Computed values

[r2SCAN+rVV10] adsorbate-free Mo (110) facet, surface Mo atom (bonded to 10 Mo, and to F and C of the adsorbate; level with the adsorbate-free surface's top heavy atom) beside intact adsorbed hexafluorobutadiene, coverage 0.89 per nm² (remark: at best metastable, as a reacted form is lower): length of the shortest molybdenum–molybdenum bond = 2.66 Å, longest Mo–Mo bond = 3.17 Å, surface–adsorbate Mo–F bond length = 2.34 Å, surface–adsorbate Mo–C bond length = 2.69 Å